Calculated properties

| Compound | Space group | System | Functional | Remark | Result |
|---|---|---|---|---|---|
| cubic Ag₂O | - | -1.5% equibiaxial strain in (001), other strain components zero | PET-OMat-S (machine-learned potential) | - | energy relative to the unstrained cell 3.832 meV/atom; mean in-plane stress, positive in tension -2.229 GPa |
| ordered In₀.₂₅Ga₀.₂₅Al₀.₅N | P3m1 | +3% uniaxial strain parallel to [0001] | PET-MAD-S 1.6 (machine-learned potential) | - | energy relative to the unstrained cell 10.97 meV/atom; uniaxial stress, positive in tension 9.916 GPa |
| ordered Cd₀.₅Zn₀.₅Se₀.₅Te₀.₅ | R3m | +1.6% equibiaxial strain in (0001), other strain components zero | PBE | - | energy relative to the unstrained cell 4.458 meV/atom; mean in-plane stress, positive in tension 1.570 GPa |
| Nb₂Hf₃N₅ | R3̄m | +1% uniaxial strain parallel to [11̄00] | PET-OMat-S (machine-learned potential) | - | energy relative to the unstrained cell 0.993 meV/atom; uniaxial stress, positive in tension 2.653 GPa |
| ordered In₀.₅Al₁.₅O₃ | R3 | (112̄0) biaxial strain, ε = +1.5% | SevenNet-0+D3(BJ) (machine-learned potential) | - | energy relative to the unstrained cell 4.649 meV/atom; mean in-plane stress, positive in tension 5.108 GPa |
| SnRh₂Ir | I4/mmm | +2.4% uniaxial strain parallel to [001] | MACE-MPA-0 (machine-learned potential) | - | energy relative to the unstrained cell 5.093 meV/atom; uniaxial stress, positive in tension 4.514 GPa |
| Ni₄Pt | R3̄m | (0001) biaxial strain, ε = +1% | PBE | doubtful | energy relative to the unstrained cell 2.934 meV/atom |
| ordered Hf₀.₅Zr₀.₂₅Ti₀.₂₅O₂ | P4̄2m | -0.75% uniaxial strain parallel to [100] | PET-OMAD-S (machine-learned potential) | - | energy relative to the unstrained cell 0.526 meV/atom; uniaxial stress, positive in tension -2.227 GPa |
| 2H-WSe₂ | P6₃/mmc | (0001) biaxial strain, ε = +2% | MACE-MPA-0+D3(BJ) (machine-learned potential) | - | energy relative to the unstrained cell 10.65 meV/atom; mean in-plane stress, positive in tension 4.002 GPa |
| Cu₃NiRu | I4mm | (110) biaxial strain, ε = -1.6% | PET-OMat-S (machine-learned potential) | - | energy relative to the unstrained cell 3.651 meV/atom; mean in-plane stress, positive in tension -3.157 GPa |
| tetragonal HfSrO₃ | - | (001) biaxial strain, ε = -0.75% | MACE-MPA-0+D3(BJ) (machine-learned potential) | - | energy relative to the unstrained cell 1.454 meV/atom; mean in-plane stress, positive in tension -2.297 GPa |
| La4LuSc3O12 | P-1 | +3% shear strain between [010] and [100] | r2SCAN | - | energy relative to the unstrained cell 3.122 meV/atom; shear stress 2.436 GPa |
| moissanite-6H (SiC) | - | +2.4% equibiaxial strain in (112̄0), other strain components zero | PET-OMat-S (machine-learned potential) | - | energy relative to the unstrained cell 19.68 meV/atom; mean in-plane stress, positive in tension 11.91 GPa |
| SnPbO₂ | P4mm | +1% uniaxial strain parallel to [001] | PBE+D3 | - | energy relative to the unstrained cell 0.136 meV/atom; uniaxial stress, positive in tension 0.214 GPa |
| Fe3Co2Pd2 | R3m | -1.2% uniaxial strain along [0001] | SevenNet-0 (machine-learned potential) | - | energy relative to the unstrained cell 1.667 meV/atom; uniaxial stress, positive in tension -3.352 GPa |
| PtHfS₄ | P2/m | (100) biaxial strain, ε = -2.4% | optB88-vdW | - | energy relative to the unstrained cell 11.60 meV/atom; mean in-plane stress, positive in tension -3.766 GPa |
| GeSi2O6 | C2 | +1.5% uniaxial strain along [001], other dimensions held | PBE | - | energy relative to the unstrained cell 0.613 meV/atom; uniaxial stress, positive in tension 1.375 GPa |
| ordered YSc₀.₅In₀.₂₅Ga₀.₂₅N₂ | Cm | (001) biaxial strain, ε = -1.2% | CHGNet 0.3.0 (machine-learned potential) | - | energy relative to the unstrained cell 2.763 meV/atom; mean in-plane stress, positive in tension -2.838 GPa |
| ZnPt₃O₆ | Cmmm | uniaxially strained by +1.5% along [100], zero transverse strain | PET-OMat-S (machine-learned potential) | - | energy relative to the unstrained cell 2.562 meV/atom; uniaxial stress, positive in tension 4.593 GPa |
| ordered Mg₀.₅Zn₀.₅O | R3̄m | (0001) biaxial strain, ε = -4.5% | PBEsol | - | energy relative to the unstrained cell 48.43 meV/atom; mean in-plane stress, positive in tension -19.03 GPa |
| ordered Hf₀.₂₅Zr₀.₇₅O₂ | P1 | (001) biaxial strain, ε = -1.5% | PBE | - | energy relative to the unstrained cell 6.607 meV/atom; mean in-plane stress, positive in tension -5.750 GPa |
| HfGe₂Si₃N₈ | C2 | (001) biaxial strain, ε = -2% | PBEsol | - | energy relative to the unstrained cell 11.01 meV/atom; mean in-plane stress, positive in tension -8.225 GPa |
| Bi₂AgCoY₂ | R3m | (0001) biaxial strain, ε = +1% | PBEsol | - | energy relative to the unstrained cell 1.963 meV/atom; mean in-plane stress, positive in tension 1.394 GPa |
| AlScO₃ | R32 | +1.5% uniaxial strain parallel to [0001] | PBEsol | - | energy relative to the unstrained cell 1.740 meV/atom; uniaxial stress, positive in tension 3.890 GPa |